Calculated properties

Crystal; Functional; Remark; Standard deviation over samples of the long-range migration barrier from the deepest site (charge +2) [eV]
O-site vacancy in 1:1 In:Zn amorphous oxide (cation atomic ratio); DD-PBE0; "a learned potential made the glass; not checked against measurements"; 0.13
O-site vacancy in 1:5 Ga:Zn amorphous oxide (cation atomic ratio); HISS; "a learned potential made the glass; not checked against measurements"; 0.07